Simulation summary

At the optPBE-vdW level, trigonal As2BaHfO8 (P-3m1) shows a hole mass (harmonic mean over directions) of 2.072 m_e.

According to DFT (PBEsol), tetragonal Ag2MgS4Sn (I-42m) has a hole mass (harmonic mean over directions) of 0.266 m_e.

According to DFT-LDA, tetragonal Br4Rb2S (I4/mmm) (remark: doubtful) has a hole mass (harmonic mean over directions) of 6.718 m_e.

At the DFT (PBEsol) level, V2OH2F2 (C2/c) (+3.6% shear strain between [010] and [001]) (remark: doubtful) shows a hole mass (harmonic mean over directions) of 5.154 m_e.